Calculated properties

[DFT (LDA)] BePdF6 (R-3, no. 148), (11-20) surface plane, film 12.0 angstroms in thickness (remark: doubtful: it includes the strain energy of another functional's geometry): surface energy σ = 0.83 J/m2
[DFT-PBEsol] SrSnP (P4/nmm), (100) surface, 6.5 Å film: surface energy σ = 0.74 J/m2
[PET-OMAD-S (machine-learned potential)] Cd2SSe (R-3m), (11-20) surface, 4.0 Å film: surface energy σ = 0.44 J/m2
[revTPSS] wurtzite indium(III) antimonide, (11-20) surface plane, film 9.2 angstroms in thickness (remark: doubtful: it includes the strain energy of another functional's geometry): surface energy σ = 0.32 J/m2
[MACE-MPA-0 (machine-learned potential)] LuGa3 (Pm-3m, no. 221), (111) surface plane, film 4.8 angstroms in thickness: surface energy σ = 0.88 J/m2
[WC] L12 MgAg3 (Pm-3m, no. 221), (111) surface plane, film 4.7 angstroms in thickness (remark: doubtful: it includes the strain energy of another functional's geometry): surface energy σ = 0.93 J/m2
[DFT-r2SCAN] orthorhombic palladium monogermanide, (010) surface plane, film 3.6 angstroms in thickness (remark: doubtful: it includes the strain energy of another functional's geometry): surface energy σ = 0.99 J/m2
[DFT-PBEsol] WSn2 (P6_222, no. 180), (0001) surface plane, film 5.0 angstroms in thickness: surface energy σ = 1.17 J/m2
[DFT-PBE] In2PSb (R3m), (11-20) surface, 6.6 Å film (remark: doubtful: it includes the strain energy of another functional's geometry): surface energy σ = 0.39 J/m2
[DFT-PBEsol] AlB2-type titanium diboride (P6/mmm, no. 191), (11-20) surface plane, film 10.6 angstroms in thickness: surface energy σ = 4.46 J/m2
[SevenNet-0+D3(BJ) (machine-learned potential)] Mg2OsH6 (Fm-3m), (111) surface, 15.3 Å film: surface energy σ = 0.71 J/m2
[DFT-PBE] NaAlGe (P4/nmm), (100) surface, 4.2 Å film: surface energy σ = 0.55 J/m2
[DFT (LDA)] hafnium orthosilicate (HfSiO4) (F-43m, no. 216), (110) surface plane, film 8.7 angstroms in thickness (remark: doubtful: it includes the strain energy of another functional's geometry): surface energy σ = 1.72 J/m2
[DFT-PBEsol] HfTiC2 (P4/mmm, no. 123), (110) surface plane, film 4.5 angstroms in thickness: surface energy σ = 1.94 J/m2
[MACE-MPA-0 (machine-learned potential)] FeNiB2 (Amm2, no. 38), (010) surface plane, film 5.8 angstroms in thickness: surface energy σ = 2.58 J/m2
[SevenNet-0 (machine-learned potential)] HgCd2ZnO4 (P3m1, no. 156), (11-20) surface plane, film 8.7 angstroms in thickness: surface energy σ = 0.43 J/m2
[DFT-PBEsol] fcc rhodium metal, (311) surface plane, film 3.4 angstroms in thickness: surface energy σ = 2.77 J/m2
[MACE-MPA-0 (machine-learned potential)] Ga4AlP5 (R3m, no. 160), (11-20) surface plane, film 3.8 angstroms in thickness: surface energy σ = 0.69 J/m2
[PW91] Pb2P2S7 (C2), (001) surface, 7.3 Å film (remark: doubtful: it includes the strain energy of another functional's geometry): surface energy σ = 0.12 J/m2
[DFT-PBE] GaAlP2 (R3m), (11-20) surface, 7.8 Å film: surface energy σ = 0.81 J/m2
[DFT-r2SCAN] thortveitite-type magnesium pyroarsenate, (110) surface plane, film 10.4 angstroms in thickness (remark: doubtful: the cells may differ in a second way, such as a distortion that only some of them made, so their differences needn't come from the stated change): surface energy σ = 0.58 J/m2
[DFT-PBE] TiTaRuCo (P4mm, no. 99), (110) surface plane, film 8.7 angstroms in thickness: surface energy σ = 2.13 J/m2
[WC] W2MoSi6 (C222, no. 21), (001) surface plane, film 19.9 angstroms in thickness (remark: doubtful: it includes the strain energy of another functional's geometry): surface energy σ = 2.17 J/m2
[DFT-PBE] VO2 (Pnma), (010) surface, 3.9 Å film: surface energy σ = 0.28 J/m2